First-principles data

La8SnGe5 (space group I-4) by r2SCAN meta-GGA -> rigidity modulus 29.4 GPa, E-modulus 74.0 GPa, negative ratio of transverse to axial strain 0.26, density 6.22 g/cm^3, bulk modulus of elasticity 50.5 GPa, elastic anisotropy index Aᵁ 0.21
SmCoGe2 (space group Cmcm) by r2SCAN meta-GGA -> rigidity modulus 52.3 GPa, E-modulus 136 GPa, negative ratio of transverse to axial strain 0.30, density 8.18 g/cm^3, bulk modulus of elasticity 113 GPa, elastic anisotropy index Aᵁ 0.15